Computed values

monoclinic Cd₂MgTe₃ [Cc, No. 9] by r2SCAN+rVV10 and r2SCAN -> max. thickness-shear k² 0.9 %, maximum clamped-film piezoelectric constant e_31,f 0.13 C m⁻², energy-harvesting figure of merit FOM_max 0.2 GPa
hexagonal Ba₄Br₆O [P6₃mc, No. 186] by r2SCAN+rVV10 and r2SCAN -> max. thickness-shear k² 2.3 %, maximum clamped-film piezoelectric constant e_31,f 0.22 C m⁻², energy-harvesting figure of merit FOM_max 0.63 GPa
monoclinic BaVS₃ (barium vanadium trisulfide) [Cc, No. 9] by r2SCAN and HSE06 -> max. thickness-shear k² 3.8 %, maximum clamped-film piezoelectric constant e_31,f 0.40 C m⁻², energy-harvesting figure of merit FOM_max 1.3 GPa
ZnNiCr4S8 [F-43m] by r2SCAN and HSE06 -> max. thickness-shear k² 1.0 %, maximum clamped-film piezoelectric constant e_31,f 0.22 C m⁻², energy-harvesting figure of merit FOM_max 0.5 GPa
monoclinic Ca₂Al₂SiO₇ (dicalcium aluminosilicate) [P2₁, No. 4] by r²SCAN -> max. thickness-shear k² 2.2 %, maximum clamped-film piezoelectric constant e_31,f 0.52 C m⁻², energy-harvesting figure of merit FOM_max 2.9 GPa
defect chalcopyrite zinc gallium telluride by r2SCAN+rVV10 and r2SCAN -> max. thickness-shear k² 0.1 %, maximum clamped-film piezoelectric constant e_31,f 0.07 C m⁻², energy-harvesting figure of merit FOM_max 0 GPa
orthorhombic Bi₂ZnB₂O₇ (bismuth zinc oxyborate) [Pba2, No. 32] by r²SCAN -> max. thickness-shear k² 1.6 %, maximum clamped-film piezoelectric constant e_31,f 0.43 C m⁻², energy-harvesting figure of merit FOM_max 1.5 GPa
tetragonal CoGa₂Se₄ [I4̄, No. 82] by r2SCAN and PBEsol+U -> max. thickness-shear k² 0.3 %, maximum clamped-film piezoelectric constant e_31,f 0.11 C m⁻², energy-harvesting figure of merit FOM_max 0.13 GPa
tetragonal Cu₆Se₈TaV [P4̄m2, No. 115] by r²SCAN -> max. thickness-shear k² 1.1 %, maximum clamped-film piezoelectric constant e_31,f 0.15 C m⁻², energy-harvesting figure of merit FOM_max 0.33 GPa
PtP2S6 [C2] by r2SCAN+rVV10 and r2SCAN -> max. thickness-shear k² 0.9 %, maximum clamped-film piezoelectric constant e_31,f 0.25 C m⁻², energy-harvesting figure of merit FOM_max 0.63 GPa
rhombohedral In₇S₁₀ [R32, No. 155] by r2SCAN+rVV10 and r2SCAN -> max. thickness-shear k² 4.7 %, maximum clamped-film piezoelectric constant e_31,f 0.29 C m⁻², energy-harvesting figure of merit FOM_max 0.97 GPa
monoclinic Bi₆CoO₁₆S₂ [C2, No. 5] by r2SCAN+U and HSE06 -> max. thickness-shear k² 4.2 %, maximum clamped-film piezoelectric constant e_31,f 0.38 C m⁻², energy-harvesting figure of merit FOM_max 0.8 GPa
SbO2 [Pna21] by r²SCAN -> max. thickness-shear k² 2.8 %, maximum clamped-film piezoelectric constant e_31,f 0.67 C m⁻², energy-harvesting figure of merit FOM_max 2.5 GPa
hexagonal CuDy₃Se₇Si [P6₃, No. 173] by r²SCAN -> max. thickness-shear k² 22.4 %, maximum clamped-film piezoelectric constant e_31,f 1.52 C m⁻², energy-harvesting figure of merit FOM_max 12.2 GPa
orthorhombic CdMg₃O₄ [Pmn2₁, No. 31] by r²SCAN -> max. thickness-shear k² 26.1 %, maximum clamped-film piezoelectric constant e_31,f 1.55 C m⁻², energy-harvesting figure of merit FOM_max 29.6 GPa
orthorhombic BaF₄Fe [Cmc2₁, No. 36] by PBEsol+U -> max. thickness-shear k² 8.6 %, maximum clamped-film piezoelectric constant e_31,f 0.69 C m⁻², energy-harvesting figure of merit FOM_max 3.9 GPa
monoclinic Al₂InP₃ [Cc, No. 9] by r²SCAN -> max. thickness-shear k² 0.0 %, maximum clamped-film piezoelectric constant e_31,f 0.03 C m⁻², energy-harvesting figure of merit FOM_max 0 GPa
orthorhombic K₂Se₃ (dipotassium triselenide) [Cmc2₁, No. 36] by r2SCAN+rVV10 and r2SCAN -> max. thickness-shear k² 4.0 %, maximum clamped-film piezoelectric constant e_31,f 0.26 C m⁻², energy-harvesting figure of merit FOM_max 0.88 GPa
tetragonal Se₅SnSr₄ [I4, No. 79] by r2SCAN+rVV10 and r2SCAN -> max. thickness-shear k² 0.3 %, maximum clamped-film piezoelectric constant e_31,f 0.11 C m⁻², energy-harvesting figure of merit FOM_max 0.1 GPa
monoclinic Bi₄Se₃Te₃ [Cm, No. 8] by r2SCAN+rVV10 and r2SCAN -> max. thickness-shear k² 0.3 %, maximum clamped-film piezoelectric constant e_31,f 0.22 C m⁻², energy-harvesting figure of merit FOM_max 0.07 GPa
tetragonal ZnIn₂Se₄ (zinc indium selenide) [P4̄2m, No. 111] by r2SCAN+rVV10 and r2SCAN -> max. thickness-shear k² 2.0 %, maximum clamped-film piezoelectric constant e_31,f 0.25 C m⁻², energy-harvesting figure of merit FOM_max 0.64 GPa
tetragonal AgAlSnTe₄ [I4̄, No. 82] by r2SCAN+rVV10 and r2SCAN -> max. thickness-shear k² 1.3 %, maximum clamped-film piezoelectric constant e_31,f 0.22 C m⁻², energy-harvesting figure of merit FOM_max 0.42 GPa
Ag2CdSnSe2S2 [Fmm2] by r2SCAN+rVV10 and r2SCAN -> max. thickness-shear k² 4.2 %, maximum clamped-film piezoelectric constant e_31,f 0.35 C m⁻², energy-harvesting figure of merit FOM_max 1.2 GPa
orthorhombic Cd₂MgSSe₂ [Cmc2₁, No. 36] by r2SCAN+rVV10 and r2SCAN -> max. thickness-shear k² 4.7 %, maximum clamped-film piezoelectric constant e_31,f 0.39 C m⁻², energy-harvesting figure of merit FOM_max 1.9 GPa